Calculated properties

Crystal, Space group, System, Functional, Result
Sc4Au3Cu, "P4/mmm, No. 123", -, vdW-DF-cx, mean density of states in a window of roughly ±0.2 eV centred on E_F 0.748 states/eV per atom
β-MoB, -, -0.5% equibiaxial strain in (100), hybrid DFT (HSE06), mean density of states in a window of roughly ±0.2 eV centred on E_F 0.340 states/eV per atom; Fermi-surface average of v_F 7.332 10⁵ m/s; energy relative to the unstrained structure 1.109 meV atom⁻¹; direction-averaged in-plane stress σ_ip (positive for tension) -3.413 GPa
W4Nb5, "P-3m1, No. 164", -, r2SCAN+SOC, mean density of states in a window of roughly ±0.2 eV centred on E_F 0.707 states/eV per atom
Mn2Pt5Co, "P3m1, No. 156", +1.5% equibiaxial strain in (0001), DFT (PBEsol), mean density of states in a window of roughly ±0.2 eV centred on E_F 1.218 states/eV per atom; spin polarization around the Fermi energy 24.17 %; largest local spin magnetic moment μ_spin 3.609 μ_B; energy relative to the unstrained structure 6.521 meV atom⁻¹; direction-averaged in-plane stress σ_ip (positive for tension) 4.750 GPa